Simulation summary

amorphous InGaZnO4 of low density (4.75 g/cm³), O atom (bonded to 1 In and 2 Zn; 2.96 Å from the defect) at an O vacancy holding one H (charge +1; as H on metal; the missing O was bonded to 2 Ga and 1 Zn; nearest metals Ga at 1.7 Å, Ga at 1.9 Å, Zn at 2.3 Å, Ga at 3.6 Å and In at 3.8 Å); LAK on r2SCAN geometries (remark: such values missed their lab check; a learned potential made the glass); oxygen-17 quadrupolar coupling C_Q 5.09 MHz
amorphous indium gallium oxide with an atomic In:Ga ratio of 3:1, O atom (neighbours In at 2.04 Å (which has 4 O), In at 2.07 Å (5 O), In at 2.07 Å (5 O); 2.55 Å from the defect) at an O vacancy holding one H (charge +1; as H on metal; the missing O was bonded to 2 In and 1 Ga; nearest metals Ga at 1.8 Å, In at 2.6 Å, In at 2.6 Å, Ga at 2.9 Å and In at 3.6 Å); LAK on r2SCAN geometries (remark: such values missed their lab check; a learned potential made the glass); oxygen-17 quadrupolar coupling C_Q 6.37 MHz; asymmetry parameter of the nuclear quadrupole interaction 0.40